Calculations on a free-standing (101) slab of tetragonal (P42/nmc) Hf₀.₅Zr₀.₅O₂ with 6 cation layers (hkl referred to a 3.6×3.6×5.2 Å cell, Hf/Zr alternating planes, clean surfaces, 2 Sc substituting Hf and 1 O vacancy per 45 Å², dopants in cation layer 2) with r²SCAN+rVV10 (remark: not checked against measurements; the doped film is only metastable) yield a solution energy (taking up bixbyite Sc2O3 and giving off monoclinic HfO2) of -0.124 eV per Sc and a change on doping in the vacuum-level step (face near the dopants minus far face) of -0.96 eV.
With PBEsol on r²SCAN+rVV10 geometries, we obtain for a free-standing (110) film of 6 cation layers cut from rutile (P42/mnm) GeO2 (2×1 cell, bare, doped with 2 Sc for Ge and 1 O vacancy per 36 Å² cell, dopants in the second cation layer) (remark: not checked against measurements) a solution energy (taking up bixbyite Sc2O3 and giving off rutile GeO2) of 1.225 eV per Sc and a change on doping in the vacuum-level step (face near the dopants minus far face) of -1.98 eV.